Simulation summary

We ran rigid-ion Morse (force field) on Ba2ZrTiO6 [P4/mmm] and found that its alloy formation enthalpy from the Pm-3m parent compounds BaTiO3 and BaZrO3 is -2.592 meV/atom.

We ran HSEsol on Ba4ZrTi3O12 [Im-3m] (remark: doubtful: it includes the strain energy of another functional's geometry) and found that its alloy formation enthalpy from the Pm-3m parent compounds BaTiO3 and BaZrO3 is 5.682 meV/atom.